Computed values

The (100) surface of indium gallium arsenide In3Ga2As5 (space group C2) (9.4 Å film) was studied in HSE06 hybrid DFT (remark: doubtful: the cells may differ in a second way, such as a distortion that only some of them made, so their differences needn't come from the stated change), where its E_vac − E_VBM equals 5.2 eV.

Within r2SCAN meta-GGA, the (001) surface of orthorhombic CsIO4 (space group Pnma) (21.6 Å film) is found to have an E_vac − E_VBM of 7.6 eV.

The (100) surface of B2Ba2CoO6 (space group C2/m) (4.2 Å film) was studied in GGA-PBEsol (remark: not the ground state), where its E_vac − E_VBM equals 2.6 eV.

Within r2SCAN meta-GGA, the (11-20) surface of BeCd4SSe4 (space group R3m) (6.2 Å film) is found to have an E_vac − E_VBM of 6.0 eV.

Within HSE06 hybrid DFT, the (100) surface of Ga5P3As2 (space group Imm2) (5.9 Å film) is found to have an E_vac − E_VBM of 5.7 eV.

A two-dimensional structure of MoSe2Te2W (space group Cm) (2 layers) was studied in r²SCAN+D3(BJ) (remark: doubtful), where its E_vac − E_VBM equals 5.0 eV.

Within HLE17, Si substituting for As (site 2 of 2) in a sheet of As2O3 (1 in 8) (remark: doubtful) is found to have an E_vac − E_VBM of 6.8 eV.

A neutral Zr-site vacancy (next to 4 S and 2 Se) in a sheet of S2Se4Zr3 (27-atom cell) was studied in rev-vdW-DF2 (remark: doubtful), where its E_vac − E_VBM equals 6.4 eV.

A two-dimensional structure of BiGeTe3 (space group P-31m) (3 layers) was studied in HSE06+D3(BJ), where its E_vac − E_VBM equals 5.3 eV.

A sheet of GeGaSbSe (space group P3m1) (2 layers) was studied in HSE12 (remark: doubtful), where its E_vac − E_VBM equals 5.4 eV.

The (110) surface of Mg2SeTe (space group I-42d) (4.4 Å film) was studied in r²SCAN+D4, where its E_vac − E_VBM equals 6.4 eV.

A thin (110)-oriented layer of lithium calcium cobalt hydride LiCaCoH6 (about 9 Å thick, with F for the outermost H) was studied in vdW-DF2, where its E_vac − E_VBM equals 5.7 eV.

Within r²SCAN+rVV10, the (11-20) surface of magnesium nickel oxide Mg2NiO3 (space group P-3m1) (8.9 Å film) is found to have an E_vac − E_VBM of 4.2 eV.

The (11-20) surface of AsSbY2 (space group P6_3/mmc) (8.3 Å film) was studied in HSE06 hybrid DFT, where its E_vac − E_VBM equals 4.1 eV.

Within BEEF-vdW, a two-dimensional structure of H2S2Sr (space group P-3m1) (1 layer) is found to have an E_vac − E_VBM of 5.6 eV.

A two-dimensional structure of Ge2S3Se5Sn2 (space group Pm) (1 layer) was studied in HSE06+D3 (remark: doubtful), where its E_vac − E_VBM equals 6.6 eV.

Within HSE06 hybrid DFT, the (010) surface of magnesium cadmium zinc telluride MgCdZnTe3 (space group Cm) (6.7 Å film) is found to have an E_vac − E_VBM of 5.9 eV.

A two-dimensional structure of indium aluminum sulfide InAlS3 (space group C2/m) (2 layers) was studied in r²SCAN+D3(BJ)-ATM, where its E_vac − E_VBM equals 7.1 eV.

A two-dimensional structure of PtSSe (space group R-3m) (4 layers) was studied in r²SCAN+rVV10, where its E_vac − E_VBM equals 5.8 eV.

Within HSE06+D3, a sheet of Hf2PtS3Se3 (space group Cm) (2 layers) (remark: doubtful) is found to have an E_vac − E_VBM of 6.2 eV.

Within HSE06 hybrid DFT, the (100) surface of lanthanum cobalt oxide LaCoO3 (space group Pnma) (10.6 Å film) is found to have an E_vac − E_VBM of 6.4 eV.

The (010) surface of Cu2Se3Te (space group Cc) (5.7 Å film) was studied in GGA-PBEsol, where its E_vac − E_VBM equals 4.6 eV.

A two-dimensional structure of Ga2SSe (space group Cm) (2 layers) was studied in HSE06+D3 (remark: doubtful), where its E_vac − E_VBM equals 6.2 eV.

Within HSE06 hybrid DFT, the (11-20) surface of Cd5S3Te2 (space group R3m) (6.4 Å film) is found to have an E_vac − E_VBM of 6.0 eV.